Simulation summary

Within GGA-PBEsol, Th-site Zr (ZrTh) in ThRhGa (P-62m) (Zr doping level: 11.1%) is found to have a density of states within about 0.4 eV of the Fermi energy of 0.653 states/eV per atom.

Within GGA-PBE, Si-site Bi (BiSi) (next to 3 Ge, 3 Mo, 2 Si and 2 W) in ordered W0.25Mo0.75GeSi (P4mm) (substitution level 1/8) is found to have a density of states within about 0.4 eV of the Fermi energy of 0.244 states/eV per atom.